First-principles data

Q: What does r2SCAN+rVV10 give for the (210) surface of SnSiI8 (P213)?
A: The ionization energy is 6.60 eV.

Q: What does r2SCAN meta-GGA give for the (10-10) face of trigonal Ba17HgSb6(BO3)6 (P31m)?
A: The ionization energy is 3.19 eV.

Q: What does r2SCAN meta-GGA give for the (10-10) face of hexagonal VS (P63/mmc)?
A: The ionization energy is 4.92 eV.

Task: estimate the r2SCAN+rVV10 result for the (010) face of orthorhombic Sn(CN2)2 (Pbcn).
Answer: ionization energy 7.29 eV

Task: estimate the r2SCAN meta-GGA result for the (100) surface of Ta2Te2O9 (Pbcn).
Answer: ionization energy 5.98 eV

Task: estimate the r2SCAN meta-GGA result for the (201) face of monoclinic LiAgZn4Al2O8 (P21).
Answer: ionization energy 5.87 eV

Q: What does r2SCAN meta-GGA give for the (11-20) face of 4H-AlN (P63mc)?
A: The ionization energy is 5.83 eV.

Q: What does r2SCAN+rVV10 give for the (10-1) face of monoclinic La2AcWO6Cl3 (P21/m)?
A: The ionization energy is 6.86 eV.